Computed values

Ba2AuS3 (C2/m)
functional: WC
near-Fermi-level density of states (DOS, window half-width ≈ 0.4 eV): 0.099 states/eV per atom

Co₄Hf₂Si₄Zr (Immm, orthorhombic), neutral silicon-on-cobalt antisite, periodic cell with 33 atoms
functional: hybrid DFT (HSE06)
near-Fermi-level density of states (DOS, window half-width ≈ 0.4 eV): 0.329 states/eV per atom

Ba3Au2Zn2P4 (P-3m1), Hg substituting for Zn, 1 in 8
functional: DFT (r2SCAN)
near-Fermi-level density of states (DOS, window half-width ≈ 0.4 eV): 0.141 states/eV per atom

Hf2PdNi3Al2 (P-4m2), neutral Pd-on-Ni antisite (site 1 of 3), 32-atom cell
functional: DFT (r2SCAN)
near-Fermi-level density of states (DOS, window half-width ≈ 0.4 eV): 0.596 states/eV per atom

Sc₅Te₃ (P3̄1m, trigonal)
functional: DFT (PBEsol)
near-Fermi-level density of states (DOS, window half-width ≈ 0.4 eV): 0.861 states/eV per atom

Al₄Mo₁₁Nb (I4̄2m, tetragonal), neutral niobium-on-molybdenum antisite (site 1 of 3), periodic cell with 32 atoms
functional: r2SCAN+SOC
near-Fermi-level density of states (DOS, window half-width ≈ 0.4 eV): 0.384 states/eV per atom

Ni₄Sb₃SnSr₂ (P4̄m2, tetragonal), neutral nickel monovacancy (site 2 of 3), periodic cell with 30 atoms
functional: r2SCAN+rVV10
near-Fermi-level density of states (DOS, window half-width ≈ 0.4 eV): 0.550 states/eV per atom

C₄HfTa₄V (P2/m, monoclinic), neutral interstitial carbon, periodic cell with 30 atoms
functional: r2SCAN-L
near-Fermi-level density of states (DOS, window half-width ≈ 0.4 eV): 0.396 states/eV per atom

CaLaPtSi (Pm)
functional: DFT (PBEsol)
near-Fermi-level density of states (DOS, window half-width ≈ 0.4 eV): 0.720 states/eV per atom
Hill shear modulus: 22.41 GPa
E_Hill: 60.61 GPa
maximum phonon frequency at Γ (simulation cell): 320.9 cm⁻¹
ΔE_mix vs. P21/m Ca₂PtSi and P21/m La₂PtSi: 2.351 meV/atom
Poisson's ratio (Hill): 0.353

AlHfPd₅ (P4/mmm, tetragonal)
functional: WC
remark: doubtful
near-Fermi-level density of states (DOS, window half-width ≈ 0.4 eV): 0.198 states/eV per atom

AlAu₃Y₄ (Pmm2, orthorhombic), neutral gold-on-yttrium antisite (next to 4 Al and 3 Au), periodic cell with 32 atoms
functional: DFT-LDA
near-Fermi-level density of states (DOS, window half-width ≈ 0.4 eV): 0.808 states/eV per atom

B₃Nb (C2/c, monoclinic), tantalum incorporated on the niobium sublattice, Ta doping level: 25%
functional: vdW-DF3-opt2
near-Fermi-level density of states (DOS, window half-width ≈ 0.4 eV): 0.243 states/eV per atom

γ-N₃Nb₄, chromium incorporated on the niobium sublattice (5-fold site), 1/20 substitution
functional: hybrid DFT (HSE06)
near-Fermi-level density of states (DOS, window half-width ≈ 0.4 eV): 0.294 states/eV per atom
spin polarization ratio near the Fermi energy: -3.47 %
M_tot per cell: 2.358 Bohr magnetons
largest atomic spin magnetic moment: 2.695 Bohr magnetons

CGe₂Si₅ (Cm, monoclinic)
functional: BEEF-vdW
near-Fermi-level density of states (DOS, window half-width ≈ 0.4 eV): 0.067 states/eV per atom

Fe₄ScTa (F4̄3m, cubic), neutral interstitial nitrogen, periodic cell with 24 atoms
functional: r2SCAN+rVV10
near-Fermi-level density of states (DOS, window half-width ≈ 0.4 eV): 0.570 states/eV per atom
spin polarization ratio near the Fermi energy: -3.17 %
M_tot per cell: 28.99 Bohr magnetons
largest atomic spin magnetic moment: 2.529 Bohr magnetons

ordered CaAgAl₀.₅Ga₂.₅ (Amm2, orthorhombic)
functional: DFT (PBEsol)
near-Fermi-level density of states (DOS, window half-width ≈ 0.4 eV): 0.349 states/eV per atom
ΔE_mix vs. I4mm CaAgGa₃ and I4mm CaAgAl₃: 16.74 meV/atom

anti-NiAs-type NNb, barium incorporated on the niobium sublattice, 1/24 substitution
functional: rev-vdW-DF2
near-Fermi-level density of states (DOS, window half-width ≈ 0.4 eV): 0.255 states/eV per atom

AlCuPtZr (F4̄3m, cubic)
functional: mBEEF
near-Fermi-level density of states (DOS, window half-width ≈ 0.4 eV): 0.366 states/eV per atom

AuBa₂In₄Pd₃ (C222, orthorhombic), strontium incorporated on the barium sublattice, 1/6 substitution
functional: DFT (r2SCAN)
near-Fermi-level density of states (DOS, window half-width ≈ 0.4 eV): 0.529 states/eV per atom

zeta′-Au₅Sn
functional: BEEF-vdW
near-Fermi-level density of states (DOS, window half-width ≈ 0.4 eV): 0.279 states/eV per atom

TaPt2SSe5 (P3m1), Sb substituting for S, 1 in 4
functional: r2SCAN+D3(BJ)
near-Fermi-level density of states (DOS, window half-width ≈ 0.4 eV): 0.279 states/eV per atom

Al₂Hf₃InNiRh₂ (Cm, monoclinic), neutral hafnium monovacancy (site 2 of 2), periodic cell with 27 atoms
functional: HSE12s
near-Fermi-level density of states (DOS, window half-width ≈ 0.4 eV): 0.480 states/eV per atom

Y6SiTe3S2 (C2/m)
functional: rev-vdW-DF2
near-Fermi-level density of states (DOS, window half-width ≈ 0.4 eV): 0.380 states/eV per atom

Ag₈Cr (I4/mmm, tetragonal), neutral silver monovacancy (next to 10 Ag and 2 Cr), periodic cell with 27 atoms
functional: DFT (PBEsol)
near-Fermi-level density of states (DOS, window half-width ≈ 0.4 eV): 0.328 states/eV per atom
M_tot per cell: 13.57 Bohr magnetons
largest atomic spin magnetic moment: 3.914 Bohr magnetons